unsupported 8-cation-layer (110) slab cleaved from ferroelectric o-ZrO₂ (Pca21), polar axis c, at +1.5% biaxial strain, bare by one-shot HSE06 on r2SCAN+rVV10 orbitals and geometries (remark: not checked against measurements; the k-mesh can miss a band edge) → Eea relative to the bulk conduction-band edge (mean of both sides) 1.29 eV
a free-standing (101) film of 8 cation layers cut from polar orthorhombic (Pca21) Hf0.5Zr0.5O2, polar axis c, Hf and Zr in alternate planes, with 4 H2O taken up on each face and 1 × (H⁺ taken off on the positive face and H⁺ added on the negative face) per 37 Å² cell by one-shot HSE06 on r2SCAN+rVV10 orbitals and geometries (remark: not checked against measurements; some molecules are loosely bound and turn easily; sensitive to the arrangement of H; the k-mesh can miss a band edge) → depth of the bulk conduction band minimum below the vacuum level of the positive polar face 1.32 eV, χ (bulk CBM, P⁻ surface) -0.01 eV
slab model of the monoclinic HfO₂ (-101) surface (P21/c, free-standing, 8 cation layers), with 1 × (3 O replaced by 2 N) on each face per 35 Å² cell by r2SCAN+rVV10 (remark: not checked against measurements; the k-mesh can miss a band edge) → Eea relative to the bulk conduction-band edge (mean of both sides) 2.46 eV